Simulation summary

Calculations on Ag on H on 1-plane Si on GaP(110) with PBEsol yield a log10 of the density of mid-gap states of 13.62 per eV and cm² and a work of separation of 0.312 J/m².

With PBEsol, we obtain for Pt/Si(2 ML)/GaP(110) a log10 of the density of mid-gap states of 13.92 per eV and cm² and a work of separation of 2.56 J/m².